Computed values

Zn₄TeSeS₂ (#8), 1 + 1 superlattice | r²SCAN | volume: 22 Å³/atom